- Fe6PtNi (space group P4/mmm, No. 123), biaxial ε∥ = -1%, (001) plane: DFT (PBEsol) mean atomic volume 11.8 Å³/atom
- BaSrRu2O6 (space group Amm2, No. 38), (100) in-plane biaxial strain of +1.5%, no out-of-plane cell relaxation: DFT (PBE) net magnetization 0.15 μB/atom